We ran LDA on a (101̄0) slab of Ti₆In₂N (P3̄m1) (15.3 Å film) and found that its workfunction is 4.33 eV.

We ran TM on a slab model of the (101) surface of Hf₅AlPb₂ (about 7 Å thick, with Ge for the outermost Pb) and found that its DOS within ~0.2 eV of E_F is 0.987 states/eV per atom.

When a (010) slab of ScZr₂Au₆ (C2/m) (15.3 Å film) is calculated with HISS, the workfunction is 4.61 eV.

When Ge substituting for As (site 1 of 2) in La5As4Sb (Immm) (1 in 12) is calculated with PBEsol (remark: doubtful: it relaxed to a cell whose proportions differ from the given one's by over 8%), the DOS within ~0.4 eV of E_F is 0.361 states/eV per atom.

When a vanadium substitutional on Si in AgCuCdSiTe₄ (I4̄) (1 in 5) is calculated with DD-r2SCANH, the calculated E_LUMO − E_HOMO is 0.873 eV, the total magnetic moment per cell is 1 Bohr magnetons and the largest on-site spin moment is 1.790 Bohr magnetons.

When a (110) slab of HfGeO₄ (I4₁/amd) (11.8 Å film) is calculated with r2SCAN, the surface formation energy is 1.36 J/m2.

When a neutral Ti self-interstitial in Ti₅Co₃ (P6₃/mcm) (32-atom cell) is calculated with HSE06, the DOS within ~0.4 eV of E_F is 0.600 states/eV per atom.

We ran HSE06 on a vanadium substitutional on Ta in Ti₃TaC₂N₂ (R3̄m) (1 in 4) and found that its DOS within ~0.4 eV of E_F is 0.304 states/eV per atom.